First-principles data

| Compound | Symmetry | Method | Result |
|---|---|---|---|
| orthorhombic Fe6V5Zn | Immm | r2SCAN | average Bader charge of V 0.81 e; average Bader charge of Fe -0.64 e; average Bader charge of Zn -0.24 e |
| monoclinic NiYZn3 | P21/m | r2SCAN | average Bader charge of Y 1.62 e; average Bader charge of Ni -0.70 e; average Bader charge of Zn -0.31 e |
| hexagonal ordered Ta0.5Nb0.5Te2 | P-6m2 | r2SCAN+rVV10 | average Bader charge of Ta 1.30 e; average Bader charge of Nb 1.22 e; average Bader charge of Te -0.63 e |
| cubic Ir2Pu | Fd-3m | r2SCAN | average Bader charge of Pu 1.41 e; average Bader charge of Ir -0.70 e |
| stannite copper cobalt tin selenide | - | r2SCAN | average Bader charge of Cu 0.43 e; average Bader charge of Co 0.76 e; average Bader charge of Sn 1.20 e; average Bader charge of Se -0.70 e |
| rhombohedral Ge2V3W3 | R32 | r2SCAN | average Bader charge of V 0.84 e; average Bader charge of W -0.27 e; average Bader charge of Ge -0.85 e |
| cubic silicon dicarbodiimide (Si(CN2)2) | Pn-3m | r2SCAN | average Bader charge of Si 3.32 e; average Bader charge of C 2.03 e; average Bader charge of N -1.84 e |
| triclinic C14H16N10O8S2 | P-1 | r2SCAN+rVV10 | average Bader charge of C 0.50 e; average Bader charge of H 0.17 e; average Bader charge of O -0.86 e; average Bader charge of N -0.53 e; average Bader charge of S 1.25 e |
| orthorhombic Bi3GaTe6 | Cmc21 | r2SCAN+rVV10 | average Bader charge of Bi 0.84 e; average Bader charge of Ga 0.68 e; average Bader charge of Te -0.53 e |
| triclinic C12H10N6 | P-1 | r2SCAN+rVV10 | average Bader charge of C 0.36 e; average Bader charge of H 0.16 e; average Bader charge of N -0.98 e |
| orthorhombic CoFe5Ti6 | Cmmm | r2SCAN | average Bader charge of Ti 1.29 e; average Bader charge of Fe -1.30 e; average Bader charge of Co -1.28 e |
| C8H14NO7V | P-1 | r2SCAN+rVV10 | average Bader charge of N -1.06 e; average Bader charge of H 0.09 e; average Bader charge of V 2.27 e; average Bader charge of C 0.68 e; average Bader charge of O -1.13 e |